TaNbAu in P4/nmm by PET-MAD-S 1.6 (machine-learned potential) → energy of mixing from Nb2Au and Ta2Au in the P4/nmm structure 1.346 meV/atom